DFT results

Rb2HgNp2Se6 (space group C2/m, No. 12); r²SCAN+rVV10; nearest neighbours (Hg–Se): 2.58 Å; nearest neighbours (Np–Se): 2.77 Å; nearest neighbours (Rb–Se): 3.38 Å
La3Pt4Ge6 (space group P21/m, No. 11); r2SCAN; nearest neighbours (Pt–Ge): 2.47 Å; nearest neighbours (La–Ge): 3.11 Å
Sc2Pt9Zn (space group P4/mmm); r2SCAN; nearest neighbours (Pt–Pt): 2.75 Å; nearest neighbours (Pt–Zn): 2.75 Å; nearest neighbours (Sc–Pt): 2.80 Å
Ag2MnCl4 (space group I-42m); r²SCAN+U+rVV10; nearest neighbours (Mn–Cl): 2.38 Å; nearest neighbours (Ag–Cl): 2.57 Å
Y7GaS5 (space group Cmcm, No. 63); r2SCAN; nearest neighbours (Y–S): 2.71 Å; nearest neighbours (Y–Ga): 2.94 Å
Cs3ErY2S6 (space group C2/m); r²SCAN+rVV10; nearest neighbours (Er–S): 2.74 Å; nearest neighbours (Y–S): 2.76 Å; nearest neighbours (Cs–S): 3.45 Å
VTc (space group Pm-3m); r2SCAN; nearest neighbours (V–Tc): 2.60 Å
K2ReO3 (space group P63/mcm, No. 193); r2SCAN; nearest neighbours (Re–O): 1.81 Å; nearest neighbours (K–O): 2.72 Å
BaPt2ZnGa (space group I-4m2, No. 119); r2SCAN; nearest neighbours (Pt–Ga): 2.57 Å; nearest neighbours (Pt–Zn): 2.57 Å; nearest neighbours (Ba–Pt): 3.40 Å
alpha-RbN3 (space group I4/mcm); r2SCAN; nearest neighbours (N–N): 1.18 Å; nearest neighbours (Rb–N): 3.10 Å
AgAu5Ga (space group P4/mmm); r2SCAN; nearest neighbours (Au–Ga): 2.62 Å; nearest neighbours (Ag–Au): 2.93 Å
TiNiRhIn (space group I-4m2, No. 119); r2SCAN; nearest neighbours (Ni–In): 2.71 Å; nearest neighbours (Ti–Ni): 2.71 Å; nearest neighbours (Ti–Rh): 2.71 Å